## MnCoCl₃I (space group P1)
PBEsol results
remark: not the ground state
net spin moment: 1.33 μB/atom

## Ru2Co3Ni (space group Pm), at 3 GPa
r²SCAN results
net spin moment: 1.07 μB/atom

## Ti₂V₃N₅ (space group P-6m2)
PBEsol results
net spin moment: 0.03 μB/atom

## FeGe2 (space group P4/mmm), spins alternating (001) planes
AM05 results
net spin moment: 0.00 μB/atom

## LaCu2O4 (space group I41/a)
PBEsol results
net spin moment: 0.12 μB/atom

## CuZrF₆ (copper(II) hexafluorozirconate) (space group P2₁/c)
TASK results
net spin moment: 0.12 μB/atom

## SrNiSb₂O₆ (space group R3), fixed SrPdSb₂O₆ cell
r²SCANh results
net spin moment: 0.20 μB/atom

## Mn₂CoZn (space group F-43m)
SOGGA results
remark: not the ground state
net spin moment: 1.68 μB/atom